compound & functional & quantum tunnelling correction factor at 100 °C from the Eckart model for the highest transition state & quantum tunnelling correction factor at 200 °C from the Eckart model for the highest transition state & quantum tunnelling correction factor at 300 °C from the Eckart model for the highest transition state & quantum tunnelling correction factor at 400 °C from the Eckart model for the highest transition state \\
\hline
protolytic ligand substitution of ReF$_{6}$(g) with HN(CH$_{3}$)$_{2}$(g) that produces Re(N(CH$_{3}$)$_{2}$)F$_{5}$(g) and releases HF(g) & ωB97M-V//ωB97X-D3(BJ) & 1.1 & 1.1 & 1 & 1 \\